Ru substituting for Co (site 4 of 4) in IrCo (R3m) (25% Ru) was studied in PBEsol+DMFT (remark: not the ground state), where its largest local d moment surviving at long times in the paramagnet equals 0.839 Bohr magnetons and its highest instantaneous on-site magnetic moment of the d electrons equals 1.655 Bohr magnetons.

ScPtNiSn (F-43m) was studied in DFT (PBEsol), where its density of states within about 0.4 eV of the Fermi energy equals 0.595 states/eV per atom.

ScZn2Ga2 (I4/mmm) was studied in r²SCAN+rVV10, where its atomic volume equals 16.6 Å³ per atom.

Fe13Sn3 (Pm-3m) was studied in PET-OMat-S (machine-learned potential), where its K0 equals 110 GPa.

Within DFT (PBEsol), HfTi5In6 (001) (Immm) (film 12.6 angstroms in thickness) is found to have a density of states within about 0.2 eV of the Fermi energy of 0.983 states/eV per atom.

Within DFT (r2SCAN), BaSiTe3 (P-1) (remark: doubtful) is found to have a hole conductivity effective mass (directional harmonic mean) of 0.487 mₑ.

Within r²SCAN+rVV10+SOC, Pd substituting for Ag (site 1 of 3) in Sr2Ag4SnGe3 (C222) (1 in 12) (remark: doubtful: it includes the strain energy of another functional's geometry) is found to have a substitutional energy of -0.86 eV.

Al at the Ti position (Al_Ti) in δ′-Ti2N (doped with 12.5% aluminum) was studied in DFT (PBEsol), where its density of states within about 0.4 eV of the Fermi energy equals 0.495 states/eV per atom.

MoCo2Al (Fm-3m) was studied in EAM (force field), where its wavenumber of the lowest-lying optical phonon at the Brillouin zone centre (negative if imaginary) equals 172.8 cm⁻¹.

Within SevenNet-0 (machine-learned potential), PdAu3Al (C2/m) is found to have an E_f of -0.34 eV atom⁻¹.

Within DFT (PBEsol), Ge3SiC4 (010) (Cm) (film 13.0 angstroms in thickness) is found to have an electron work function of 4.82 eV.

Within rVV10, Ta at the Mo position (Ta_Mo) in ZnTeMoO6 (P21212) (site fraction 1/4) is found to have a theoretical maximum gap around the Fermi energy of 2.474 eV and a theoretical ε(lowest unoccupied) − ε(highest occupied) of 0.000 eV.

Within r²SCAN+D3(BJ), a neutral P vacancy (V_P) (next to 3 Al and 1 Ga) in Ga2Al2NP3 (R3m) (32 atoms per supercell) is found to have a theoretical ε(lowest unoccupied) − ε(highest occupied) of 0.000 eV.

Ag4Cu3 (100) (I4mm) (film 5.6 angstroms in thickness) was studied in HISS (remark: doubtful: it includes the strain energy of another functional's geometry), where its surface energy σ equals 1.02 J m-2.

Within DFT (r2SCAN), Zn at the Cu position (Zn_Cu) in Cu2CdSnSe2Te2 (Fmm2) (site fraction 1/8) is found to have a substitutional energy of -0.25 eV.

Cd8SeS3Te4 (Pm) was studied in DFT (LDA) (remark: doubtful: it includes the strain energy of another functional's geometry), where its E_f equals -0.43 eV atom⁻¹.

Within MACE-MPA-0 (machine-learned potential), AgAl (100) (P4/mmm) (film 4.3 angstroms in thickness) is found to have a surface energy σ of 0.85 J m-2.

A neutral Ru-on-Th antisite defect (Ru_Th) in ThRuSi3 (I4mm) (25 atoms per supercell) was studied in DFT (r2SCAN), where its density of states within about 0.4 eV of the Fermi energy equals 0.352 states/eV per atom.

A neutral Al-on-Ca antisite in Ca2Ag3Ga4Al (P-4m2) (30-atom cell, from the pure elements) was studied in DFT (PBEsol), where its formation energy E_f equals 2.47 eV.

Within DFT (PBEsol), WTiC2 (P31m) (remark: without LO-TO splitting) is found to have a highest optical phonon frequency at Γ of 816 cm⁻¹.

NaBa3Ru2O9 (P-3m1) was studied in rev-vdW-DF2, where its density of states within about 0.4 eV of the Fermi energy equals 0.625 states/eV per atom.

FeAl (110) (Imma) (film 9.6 angstroms in thickness) was studied in hybrid DFT (HSE06), where its total magnetic moment per atom equals 1.33 μB per atom.

PtCu4Ga (10-10) (P-3m1) (film 7.2 angstroms in thickness) was studied in SevenNet-l3i5 (machine-learned potential), where its surface energy σ equals 1.09 J m-2.

A neutral Au vacancy (V_Au) in NbRuAu (Cmcm) (36-atom cell, chemical potentials of the pure elements) was studied in r²SCAN+D3(BJ)-ATM (remark: doubtful: it includes the strain energy of another functional's geometry), where its formation energy E_f equals 1.02 eV.

A neutral Pd vacancy (V_Pd) (site 1 of 3) in La2Pd4Ge3Si (P-4m2) (30 atoms per supercell) was studied in HSE12s, where its density of states within about 0.4 eV of the Fermi energy equals 0.445 states/eV per atom.

PtPd6Cd (P4/mmm) was studied in r²SCAN-L, where its density of states within about 0.4 eV of the Fermi energy equals 1.307 states/eV per atom.

Within rev-vdW-DF2, Cl at the Se position (Cl_Se) (site 3 of 3) in ZrSn2Se6 (P-3m1) (site fraction 1/24) (remark: doubtful: it includes the strain energy of another functional's geometry) is found to have a substitutional energy of -0.91 eV.

Hf substituting for Ti in TiPdGe (P-62m) (16.7% Hf) was studied in DFT (r2SCAN), where its density of states within about 0.4 eV of the Fermi energy equals 0.537 states/eV per atom.

Within hybrid DFT (HSE06), SnGe4Si (100) (I-4m2) (d_slab = 4.1 Å, hydrogen termination) is found to have a centre-to-centre vertical distance between the film's highest and lowest atoms other than hydrogen of 2.189 Å and a shortest distance between non-H atoms of 2.383 Å.

MgWRh2 (P4/mmm) was studied in HISS, where its density of states within about 0.2 eV of the Fermi energy equals 0.484 states/eV per atom and its ⟨vF⟩ equals 6.788 10⁵ m/s.

Cd5SSe4 (I-4) was studied in DFT (r2SCAN), where its a-axis length equals 9.614 Å and its lattice constant c equals 6.082 Å.

Se substituting for N in delta′-NbN (P63/mmc) (1 in 18) was studied in r²SCAN+D3(BJ), where its substitutional energy equals 5.74 eV.